Calculated properties

At the DFT-LDA level, WReS3Se in P3m1, trigonal (remark: doubtful: it includes the strain energy of another functional's geometry) shows a formation energy of -0.63 eV atom⁻¹.
According to DFT (PBEsol), antifluorite Li2Te in Fm-3m (-1.5% uniaxial strain along [001]) (remark: without LO-TO splitting) has a highest-frequency Γ mode without LO–TO splitting of 317 1/cm.
According to r2SCAN meta-GGA, Cu3SbSe4 in R3m, rhombohedral (external pressure of 1.5 GPa) has an average DOS within approximately ±0.2 eV of the Fermi level of 0.527 states/eV per atom.
At the PW91 level, InAuP2 in P-4m2, tetragonal shows an average DOS within approximately ±0.2 eV of the Fermi level of 0.228 states/eV per atom and a mean carrier speed at the Fermi energy of 6.136 10⁵ m/s.
At the PBE+D3 level, dilead trioxide in Cmcm, orthorhombic shows a CBM effective mass of 0.57 m_e.
According to DFT-LDA, Hf4VCN4 in R3m, rhombohedral has an average DOS within approximately ±0.2 eV of the Fermi level of 0.420 states/eV per atom and a maximum site-projected spin moment of 0.001 μB.
According to DFT (PBE), TlCu7O4 in P2/m, monoclinic has a CBM effective mass of 0.20 m_e.
According to DFT (PBE), Be2Cr in P63/mmc (-1.6% biaxial strain in the (10-10) plane) (remark: doubtful) has an average DOS within approximately ±0.4 eV of the Fermi level of 0.372 states/eV per atom, a strain-induced change in total energy of 7.027 meV per atom and a ⟨σ∥⟩ (tension positive) of -7.620 GPa.